Computed values

Task: estimate the PBEsol result for Mg4PdZn2 (R-3m).
Answer: formation enthalpy -0.2 eV/atom

Q: What does r²SCAN+SOC give for intermetallic TiTa2Ru4Al (P4/mmm, tetragonal) (remark: doubtful: it includes the strain energy of another functional's geometry)?
A: The formation enthalpy is -0.7 eV/atom.

Q: What does MACE-MPA-0 (machine-learned potential) give for the zirconium oxide Zr2O (Pnnm, orthorhombic) (remark: doubtful: it relaxed to a cell whose proportions differ from the given one's by over 8%)?
A: The formation enthalpy is -1.9 eV/atom.

Q: What does PBEsol give for intermetallic HfTiCoIn (P4mm, tetragonal)?
A: The formation enthalpy is -0.3 eV/atom.

Q: What does MACE-MPA-0 (machine-learned potential) give for intermetallic Ta2NbW3 (Cmmm, orthorhombic)?
A: The formation enthalpy is -0.1 eV/atom.

Q: What does r2SCAN give for Mo4ReS9Te (Cm, monoclinic) (remark: doubtful: it includes the strain energy of another functional's geometry)?
A: The formation enthalpy is -0.8 eV/atom.

Task: estimate the BEEF-vdW result for the rubidium platinum telluride Rb2PtTe2 (Immm, orthorhombic) (remark: doubtful: it includes the strain energy of another functional's geometry).
Answer: formation enthalpy -0.8 eV/atom

Q: What does LDA give for the cesium thallium antimonide Cs2TlSb (P21/m, monoclinic) (remark: doubtful: it includes the strain energy of another functional's geometry)?
A: The formation enthalpy is -0.3 eV/atom.